DFT results

* CsInSe$_{2}$ (space group C2/c, No. 15): optB88-vdW theoretical E$_{g}$ (direct) 1.949 eV
* ordered Sn$_{0.25}$Si$_{0.75}$ (space group Pmn2$_{1}$, No. 31): PBEsol+SOC (remark: doubtful: the gap is so narrow that the bands may be crossed or inverted) theoretical E$_{g}$ 0.11 eV